GGA-PBE predicts that orthorhombic titanium orthosilicate (space group Cmmm) (+0.8% strain applied along the [100] axis) has a strain energy per atom of 0.646 meV per atom and a uniaxial stress (+ tensile, − compressive) of 3.130 GPa.
CHGNet 0.3.0 (machine-learned potential) gives monoclinic Ba<sub>2</sub>Bi<sub>2</sub>O<sub>5</sub> (space group P2<sub>1</sub>/c) (-2.4% biaxial strain parallel to (001)) a strain energy per atom of 4.928 meV per atom and an average of the two in-plane principal stresses (tension taken as positive) of -1.650 GPa.
GGA-PBE predicts that HfV2C2Si (space group P3m1) (-3.6% biaxial strain in the (0001) plane, other dimensions held) (remark: doubtful) has a strain energy per atom of 46.12 meV per atom.
PET-OMat-S (machine-learned potential) predicts that monoclinic C<sub>2</sub>Nb<sub>3</sub>W (space group Cm) (+1% [001] uniaxial strain, lateral dimensions fixed) has a strain energy per atom of 1.734 meV per atom and a uniaxial stress (+ tensile, − compressive) of 3.965 GPa.
GGA-PBEsol gives orthorhombic stannous sulfide (space group Pnma) (+3% biaxial strain parallel to (100)) a strain energy per atom of 10.43 meV per atom and an average of the two in-plane principal stresses (tension taken as positive) of 2.231 GPa.
SevenNet-l3i5 (machine-learned potential) predicts that tetragonal FeMnO<sub>6</sub>Sr<sub>2</sub> (space group P4/mmm) (+0.75% biaxial strain parallel to (001)) has a strain energy per atom of 0.637 meV per atom and an average of the two in-plane principal stresses (tension taken as positive) of 1.144 GPa.
GGA-PBEsol predicts that tetragonal N<sub>3</sub>Sc<sub>2</sub>Y (space group I4/mmm) (+0.8% biaxial strain parallel to (001)) has a strain energy per atom of 1.881 meV per atom and an average of the two in-plane principal stresses (tension taken as positive) of 3.229 GPa.
PET-OMat-S+D3(BJ) (machine-learned potential) gives rhombohedral ordered Ga<sub>0.2</sub>Al<sub>0.8</sub>P<sub>0.2</sub>As<sub>0.8</sub> (space group R3m) (+2% biaxial strain parallel to (0001)) a strain energy per atom of 8.856 meV per atom and an average of the two in-plane principal stresses (tension taken as positive) of 3.106 GPa.
GGA-PBE predicts that rutile plumbic oxide (-3% [001] uniaxial strain, lateral dimensions fixed) has a strain energy per atom of 11.36 meV per atom and a uniaxial stress (+ tensile, − compressive) of -8.082 GPa.
GGA-PBE predicts that tetragonal C<sub>3</sub>Sn (space group P-4m2) (-0.8% strain applied along the [001] axis) has a strain energy per atom of 0.927 meV per atom and a uniaxial stress (+ tensile, − compressive) of -3.357 GPa.
GGA-PBEsol gives tetragonal ordered Ga<sub>0.25</sub>Al<sub>0.75</sub>N (space group P-4m2) (-2.4% biaxial strain parallel to (110)) a strain energy per atom of 11.25 meV per atom and an average of the two in-plane principal stresses (tension taken as positive) of -7.185 GPa.
GGA-PBE predicts that In2GaN3 (space group Cm) (-1.2% uniaxial strain along [001]) has a strain energy per atom of 1.021 meV per atom and a uniaxial stress (+ tensile, − compressive) of -1.883 GPa.
GFN1-xTB (tight binding) predicts that Si5GeN8 (space group Cc) (+2% biaxial strain in the (001) plane, other dimensions held) has a strain energy per atom of 11.35 meV per atom and an average of the two in-plane principal stresses (tension taken as positive) of 7.595 GPa.
SevenNet-l3i5 (machine-learned potential) gives hexagonal close-packed zinc metal (+1.5% biaxial strain parallel to (11-20)) a strain energy per atom of 1.674 meV per atom and an average of the two in-plane principal stresses (tension taken as positive) of 1.150 GPa.
GGA-PBE gives brookite titanium(IV) oxide (-4.5% biaxial strain parallel to (001)) (remark: doubtful) a strain energy per atom of 44.59 meV per atom.
RPBE+D3 predicts that monoclinic ordered Ge<sub>0.2</sub>Si<sub>0.8</sub>C (space group Cm) (-1.5% strain applied along the [010] axis) (remark: doubtful: it includes the strain energy of another functional's geometry) has a strain energy per atom of 5.614 meV per atom.
EAM (force field) gives hexagonal AuPt (space group P-6m2) (-1% strain applied along the [0001] axis) a strain energy per atom of 0.852 meV per atom and a uniaxial stress (+ tensile, − compressive) of -1.686 GPa.
PBE+D3(BJ) predicts that trigonal ordered GaSe<sub>0.625</sub>S<sub>0.375</sub> (space group P3m1) (+1% biaxial strain parallel to (0001)) has a strain energy per atom of 1.689 meV per atom and an average of the two in-plane principal stresses (tension taken as positive) of 1.135 GPa.
GGA-PBEsol predicts that orthorhombic ordered Hf<sub>0.25</sub>Zr<sub>0.5</sub>Ti<sub>0.25</sub>O<sub>2</sub> (space group C222) (under biaxial strain of +3% in the (001) plane, other dimensions fixed) has a strain energy per atom of 26.81 meV per atom and an average of the two in-plane principal stresses (tension taken as positive) of 10.52 GPa.
MACE-MPA-0 (machine-learned potential) gives Ga2Al3BAs6 (space group P3m1) (+2.25% shear strain between [11-20] and [1-100]) a strain energy per atom of 1.083 meV per atom and a τ of 0.695 GPa.
DFT-LDA predicts that NbBi (space group I41md) (-1.6% biaxial strain in the (001) plane) has a strain energy per atom of 7.052 meV per atom and an average of the two in-plane principal stresses (tension taken as positive) of -2.738 GPa.
MACE-MPA-0+D3(BJ) (machine-learned potential) gives perovskite AlNTi<sub>3</sub> (+3% [110] uniaxial strain, lateral dimensions fixed) a strain energy per atom of 10.98 meV per atom and a uniaxial stress (+ tensile, − compressive) of 8.265 GPa.
r²SCAN gives rock-salt CsBr (space group Fm-3m) (-1.5% biaxial strain in the (001) plane) a strain energy per atom of 2.468 meV per atom and an average of the two in-plane principal stresses (tension taken as positive) of -0.540 GPa.
GGA-PBE predicts that Sn2HfGeN4 (space group Cm) (+2.4% shear strain between [100] and [010]) has a strain energy per atom of 1.320 meV per atom and a τ of 1.119 GPa.
GGA-PBEsol gives orthorhombic ordered In<sub>0.5</sub>Ga<sub>0.25</sub>Al<sub>0.25</sub>As (space group Pmm2) (-2.4% biaxial strain parallel to (100)) a strain energy per atom of 12.04 meV per atom and an average of the two in-plane principal stresses (tension taken as positive) of -3.093 GPa.
MACE-MPA-0 (machine-learned potential) predicts that rhombohedral Al<sub>2</sub>C<sub>3</sub>Ta<sub>5</sub> (space group R-3m) (+2% biaxial strain parallel to (0001)) has a strain energy per atom of 14.77 meV per atom and an average of the two in-plane principal stresses (tension taken as positive) of 8.412 GPa.
EAM (force field) gives AgCu2Au (space group P3m1) (-2.4% biaxial strain in the (10-10) plane) a strain energy per atom of 8.135 meV per atom and an average of the two in-plane principal stresses (tension taken as positive) of -3.753 GPa.
non-SCC DFTB (tight binding) predicts that hexagonal silicon(IV) oxide (space group P6<sub>2</sub>22) (-2% biaxial strain parallel to (11-20)) has a strain energy per atom of 6.983 meV per atom and an average of the two in-plane principal stresses (tension taken as positive) of -4.272 GPa.
DFT-LDA gives tetragonal MgSeSnTe (space group P4/mmm) (+1.5% [110] uniaxial strain, lateral dimensions fixed) a strain energy per atom of 2.058 meV per atom and a uniaxial stress (+ tensile, − compressive) of 1.657 GPa.
MACE-MPA-0 (machine-learned potential) gives rhombohedral ordered Cd<sub>0.4</sub>Hg<sub>0.4</sub>Zn<sub>0.2</sub>Te (space group R3m) (-0.75% biaxial strain parallel to (0001)) a strain energy per atom of 0.867 meV per atom and an average of the two in-plane principal stresses (tension taken as positive) of -0.526 GPa.
SevenNet-0 (machine-learned potential) gives cubic BiSi<sub>3</sub> (space group Im-3m) (+2% biaxial strain parallel to (001)) a strain energy per atom of 9.633 meV per atom and an average of the two in-plane principal stresses (tension taken as positive) of 3.597 GPa.
PET-OMAD-S (machine-learned potential) predicts that tetragonal BCuS<sub>2</sub> (space group I-42d) (-2.4% biaxial strain parallel to (001)) has a strain energy per atom of 10.03 meV per atom and an average of the two in-plane principal stresses (tension taken as positive) of -5.083 GPa.